DFT results

formula  symmetry  method  result
GaPtTi$_{2}$  P4/mmm, #123  r2SCAN  gallium 4p occupation number per atom 2.6; Ga 4p-band center vs. E$_{F}$ (occupied states) -3.27 eV
AuCuSi  F$\bar{4}$3m, #216  r2SCAN  copper 3d occupation number per atom 9.7; Cu 3d-band center vs. E$_{F}$ (occupied states) -3.32 eV; gold 5d occupation number per atom 9.6; Au 5d-band center vs. E$_{F}$ (occupied states) -5.71 eV; silicon 3p occupation number per atom 3.3; Si 3p-band center vs. E$_{F}$ (occupied states) -4.26 eV
SrPr2Sc2O7  I4/mmm  r2SCAN  praseodymium 5d occupation number per atom 1.2; Pr 5d-band center vs. VBM (occupied states) -2.02 eV; scandium 3d occupation number per atom 1.3; Sc 3d-band center vs. VBM (occupied states) -2.41 eV; oxygen 2p occupation number per atom 5.0; O 2p-band center vs. VBM (occupied states) -1.62 eV
Sn$_{2}$Zn$_{2}$As$_{3}$P  C2, #5  r2SCAN+rVV10  zinc 3d occupation number per atom 10; Zn 3d-band center vs. VBM (occupied states) -7.03 eV; tin 5s occupation number per atom 1.3; Sn 5s-band center vs. VBM (occupied states) -8.25 eV; tin 5p occupation number per atom 2.2; arsenic 4s occupation number per atom 1.7
ZrPd6Sb  P4/mmm  r2SCAN  antimony 5p occupation number per atom 3.2; Sb 5p-band center vs. E$_{F}$ (occupied states) -4.69 eV
C$_{10}$H$_{9}$Mo$_{2}$N$_{3}$O$_{8}$  P$\bar{1}$, #2  r2SCAN+rVV10  molybdenum 4d occupation number per atom 3.4; Mo 4d-band center vs. VBM (occupied states) -4.41 eV; carbon 2p occupation number per atom 2.7; C 2p-band center vs. VBM (occupied states) -4.98 eV; oxygen 2p occupation number per atom 4.7; O 2p-band center vs. VBM (occupied states) -2.88 eV
Tl2ScF5  C2/c  r2SCAN  fluorine 2p occupation number per atom 5.6; F 2p-band center vs. VBM (occupied states) -2.76 eV
Cr$_{2}$USi$_{2}$  I4/mmm, #139  r2SCAN  silicon 3p occupation number per atom 2.9; Si 3p-band center vs. E$_{F}$ (occupied states) -3.10 eV
IrRhBr$_{6}$  C2, #5  r2SCAN+rVV10  rhodium 4d occupation number per atom 7.8; Rh 4d-band center vs. VBM (occupied states) -2.46 eV; iridium 5d occupation number per atom 7.6; Ir 5d-band center vs. VBM (occupied states) -2.37 eV; bromine 4p occupation number per atom 5.2; Br 4p-band center vs. VBM (occupied states) -3.20 eV
Cr2Mn4Zn3N3  C2/c  r2SCAN  nitrogen 2p occupation number per atom 4.4; N 2p-band center vs. E$_{F}$ (occupied states) -5.42 eV
Er$_{4}$Na$_{5}$Si$_{4}$O$_{16}$F  I$\bar{4}$, #82  r2SCAN  fluorine 2p occupation number per atom 5.6; F 2p-band center vs. VBM (occupied states) -3.30 eV
Ga$_{3}$In$_{3}$Sc$_{2}$  Pmmm, #47  r2SCAN  scandium 3d occupation number per atom 2.0; Sc 3d-band center vs. E$_{F}$ (occupied states) -1.97 eV; indium 5s occupation number per atom 1.0; In 5s-band center vs. E$_{F}$ (occupied states) -5.93 eV; indium 5p occupation number per atom 2.0; In 5p-band center vs. E$_{F}$ (occupied states) -3.83 eV
Pb$_{2}$Au$_{2}$Rb  C2/m, #12  r2SCAN  lead 6p occupation number per atom 2.6; Pb 6p-band center vs. E$_{F}$ (occupied states) -2.52 eV
C$_{12}$H$_{20}$N$_{6}$O$_{2}$  P$\bar{1}$, #2  r2SCAN+rVV10  carbon 2p occupation number per atom 2.7; C 2p-band center vs. VBM (occupied states) -5.14 eV; hydrogen 1s occupation number per atom 0.7; H 1s-band center vs. VBM (occupied states) -5.25 eV; oxygen 2p occupation number per atom 4.7; O 2p-band center vs. VBM (occupied states) -3.41 eV
PtSc6Se3S2  C2/m  r2SCAN  sulfur 3p occupation number per atom 4.8; S 3p-band center vs. E$_{F}$ (occupied states) -5.56 eV
SnSbSe$_{4}$  C2/m, #12  r2SCAN+rVV10  tin 5s occupation number per atom 1.3; Sn 5s-band center vs. E$_{F}$ (occupied states) -8.09 eV; tin 5p occupation number per atom 2.1; antimony 5s occupation number per atom 1.7; Sb 5s-band center vs. E$_{F}$ (occupied states) -9.28 eV; antimony 5p occupation number per atom 2.5
HfI$_{2}$Cl$_{2}$  P2/c, #13  r2SCAN+rVV10  hafnium 5d occupation number per atom 2.6; iodine 5p occupation number per atom 5.2; I 5p-band center vs. VBM (occupied states) -1.14 eV; chlorine 3p occupation number per atom 5.3; Cl 3p-band center vs. VBM (occupied states) -3.57 eV
PtScSr  P4/nmm, #129  r2SCAN  scandium 3d occupation number per atom 1.8; Sc 3d-band center vs. E$_{F}$ (occupied states) -2.45 eV; platinum 5d occupation number per atom 9.2; Pt 5d-band center vs. E$_{F}$ (occupied states) -3.68 eV
C$_{6}$H$_{5}$FeO$_{5}$S  C2/c, #15  r2SCAN+rVV10  iron 3d occupation number per atom 6.9; Fe 3d-band center vs. VBM (occupied states) -2.11 eV; hydrogen 1s occupation number per atom 0.6; H 1s-band center vs. VBM (occupied states) -5.68 eV; carbon 2p occupation number per atom 2.4; C 2p-band center vs. VBM (occupied states) -6.02 eV
Ga$_{2}$InNaCl$_{8}$  P$\bar{3}$, #147  r2SCAN+rVV10  indium 5s occupation number per atom 2.0; In 5s-band center vs. VBM (occupied states) -1.23 eV; indium 5p occupation number per atom 0.6; gallium 4s occupation number per atom 0.8; Ga 4s-band center vs. VBM (occupied states) -7.87 eV; gallium 4p occupation number per atom 1.5
Mg6Ga5Sn  Cmmm  r2SCAN  tin 5p occupation number per atom 3.3; Sn 5p-band center vs. E$_{F}$ (occupied states) -3.18 eV
SnSeS  P6$_{3}$mc, #186  r2SCAN+rVV10  tin 5s occupation number per atom 1.2; Sn 5s-band center vs. VBM (occupied states) -7.52 eV; tin 5p occupation number per atom 2.0; selenium 4p occupation number per atom 4.4; Se 4p-band center vs. VBM (occupied states) -1.83 eV; sulfur 3p occupation number per atom 4.5
Pd$_{2}$Ni$_{2}$V$_{3}$As$_{4}$  Pm, #6  r2SCAN  arsenic 4s occupation number per atom 1.6; As 4s-band center vs. E$_{F}$ (occupied states) -12.26 eV; arsenic 4p occupation number per atom 3.8; As 4p-band center vs. E$_{F}$ (occupied states) -4.49 eV
NiCu$_{6}$GeS$_{8}$  F$\bar{4}$3m, #216  r2SCAN  germanium 4p occupation number per atom 2.2; sulfur 3p occupation number per atom 4.8; S 3p-band center vs. E$_{F}$ (occupied states) -3.91 eV
BaAg2Al6  P4/mmm  r2SCAN  barium 5p occupation number per atom 6.0; Ba 5p-band center vs. E$_{F}$ (occupied states) -13.50 eV; silver 4d occupation number per atom 9.7; Ag 4d-band center vs. E$_{F}$ (occupied states) -5.53 eV; aluminum 3p occupation number per atom 2.2; Al 3p-band center vs. E$_{F}$ (occupied states) -3.86 eV
TaRh$_{2}$Si  Cmcm, #63  r2SCAN  rhodium 4d occupation number per atom 8.3; Rh 4d-band center vs. E$_{F}$ (occupied states) -3.41 eV; tantalum 5d occupation number per atom 3.8; Ta 5d-band center vs. E$_{F}$ (occupied states) -3.03 eV; silicon 3p occupation number per atom 2.8; Si 3p-band center vs. E$_{F}$ (occupied states) -4.79 eV
Po$_{3}$Br  P$\bar{1}$, #2  r2SCAN+rVV10  polonium 6p occupation number per atom 3.8; Po 6p-band center vs. E$_{F}$ (occupied states) -3.25 eV; bromine 4p occupation number per atom 5.5; Br 4p-band center vs. E$_{F}$ (occupied states) -2.95 eV
C$_{10}$H$_{18}$BF$_{3}$NO$_{3}$PS  P$\bar{1}$, #2  r2SCAN+rVV10  sulfur 3p occupation number per atom 1.4; S 3p-band center vs. VBM (occupied states) -6.38 eV; fluorine 2p occupation number per atom 5.1; F 2p-band center vs. VBM (occupied states) -6.33 eV
MgRh4B4  P42/nmc  r2SCAN  rhodium 4d occupation number per atom 8.2; Rh 4d-band center vs. E$_{F}$ (occupied states) -3.74 eV; boron 2p occupation number per atom 2.5; B 2p-band center vs. E$_{F}$ (occupied states) -5.06 eV
MgSr$_{14}$Ba  Amm2, #38  r2SCAN  barium 5p occupation number per atom 6.0; Ba 5p-band center vs. E$_{F}$ (occupied states) -14.62 eV
Ir$_{2}$USi$_{2}$  I4/mmm, #139  r2SCAN  uranium 6d occupation number per atom 2.8; U 6d-band center vs. E$_{F}$ (occupied states) -3.71 eV; uranium 5f occupation number per atom 2.9; U 5f-band center vs. E$_{F}$ (occupied states) -0.98 eV; iridium 5d occupation number per atom 8.0; Ir 5d-band center vs. E$_{F}$ (occupied states) -4.03 eV
Li2CrO2  Immm  r2SCAN+U  chromium 3d occupation number per atom 4.4; Cr 3d-band center vs. VBM (occupied states) -1.42 eV; oxygen 2p occupation number per atom 5.3; O 2p-band center vs. VBM (occupied states) -3.60 eV